Si: the Si(001) surface with 3 Al and 1 O added, structure 1d8f6b / PBEsol / energy relative to the starting structure: -0.79 eV